Computed values

| Formula | Symmetry | Theory | Result |
|---|---|---|---|
| B2 CoGa | - | PBE | electronic DOS in a window of about ±0.2 eV centered on the Fermi energy 0.584 states/eV per atom; average vF 2.614 10⁵ m/s; directionally averaged bare plasma frequency 4.227 eV; directionally averaged resistivity–mean free path product 13.97 10⁻¹⁶ Ω m² |
| Sr₂CaN₂ (strontium calcium nitride) | #139 | PBEsol | electronic DOS in a window of about ±0.2 eV centered on the Fermi energy 0.668 states/eV per atom |